{"compound": "thermal atomic layer deposition of TiSi2 from Ti(C6H6)2 and then SiH3N(CH3)2 on the silicon-terminated C54-TiSi2(111) surface", "system": "doses: 10 Pa for 2 s then 100 Pa for 10 s, with 5 s purges", "method": "a mean-field microkinetic model on r2SCAN+rVV10//rev-vdW-DF2 (worse than guessing on published processes)", "remark": "this model missed its lab check; the model has no sink for the precursor's carbon, so any that stays limits growth; saturation is unsure, as dense layers rebuild the surface; no growth of TiSi2, with solid SiC favoured; that may be false, as this functional puts deposition too far uphill", "net Si growth per cycle (100 °C) [atoms/nm²]": 0.00, "net Ti growth per cycle (100 °C) [atoms/nm²]": 0.00, "net Si growth per cycle (400 °C) [atoms/nm²]": 0.00, "net Ti growth per cycle (400 °C) [atoms/nm²]": 0.00}